According to rev-vdW-DF2, an antiparallel bilayer of CdI2-type ZnBr2 on ZrSe2 in AbC CbA stacking (sites lettered from the bottom, anions in capitals, strained to a common lattice) (remark: not checked against measurements; sensitive to the choice of valence shells) has an energy difference relative to the AbC AcB stacking configuration of 66.13 meV per unit cell and a vertical separation between the closest atomic planes of neighboring layers of 3.718 angstrom. At the r2SCAN+rVV10 level, an antiparallel bilayer with CdCl2 over SnSe2 in the intermediate stacking half-way from AbC AcB to AbC BaC (sites lettered from the bottom, anions in capitals, strained to a common lattice) (remark: not checked against measurements) shows an energy difference relative to the AbC AcB stacking configuration of 14.18 meV per unit cell, a vertical separation between the closest atomic planes of neighboring layers of 3.247 angstrom and an electrostatic potential jump from the vacuum below to the vacuum above of 59.6 mV.